At the r2SCAN+rVV10 level, Bi2Te2Se(0001) [R-3m] with a MoSe2(0001) [P63/mmc] overlayer shows a separation work of 0.272 J/m2, a shortest interatomic distance across the interface of 3.63 Å and an interface dipole of 0.0430 eV.
At the r2SCAN+rVV10 level, LaScO3(100) [Pnma] with a BP(110) [F-43m] overlayer shows a separation work of 1.94 J/m2, a shortest interatomic distance across the interface of 1.46 Å and an interface dipole of 2.33 eV.
At the r2SCAN+rVV10 level, K(100) [Im-3m] with an Al(100) [Fm-3m] overlayer, lattice match 2 shows a separation work of 0.648 J/m2, a shortest interatomic distance across the interface of 3.23 Å and a contact potential difference Φ(Al) − Φ(K) of 2.08 eV.
At the r2SCAN+rVV10 level, W(110) [Im-3m] with a La2BiO2(103) [I4/mmm] overlayer shows a separation work of 2.06 J/m2, a shortest interatomic distance across the interface of 2.03 Å and a contact potential difference Φ(La2BiO2) − Φ(W) of -1.42 eV.
At the r2SCAN+rVV10 level, PrAlO3(10-14) [R-3c] with a Nb3Te4(10-10) [P63/m] overlayer shows a shortest interatomic distance across the interface of 1.99 Å and an interface dipole of 0.296 eV.
According to r2SCAN+rVV10 with HSE06 band edges, Fe(111) [Im-3m]/BaO2H2(001) [P21/c] (remark: this method failed a lab check: a barrier's change between two metals on one substrate) has a Schottky barrier Φ_n of 1.81 eV and a Schottky barrier Φ_p of 4.67 eV.
According to r2SCAN+rVV10 with HSE06 band edges, a MoSeS/SbI3 heterobilayer (remark: this method failed a lab check: barrier for holes) has a valence-band offset (SbI3 minus MoSeS) of -0.164 eV.
At the r2SCAN+rVV10 with HSE06 band edges level, a Cu2CdSiS4(110) [Pmn21]/ZnO(10-10) [P63mc] junction shows a valence-band offset (Cu2CdSiS4 minus ZnO) of 1.04 eV and a conduction-band offset (Cu2CdSiS4 minus ZnO) of 0.877 eV.